DFT results

| formula | space group | system | functional | work function [eV] |
|---|---|---|---|---|
| (100) As2Mo surface | C2/m | 11.8 Å film | r2SCAN meta-GGA | 4.61 |
| (110) L10 FeNi surface | P4/mmm | 5.3 Å film | GGA-PBE | 4.65 |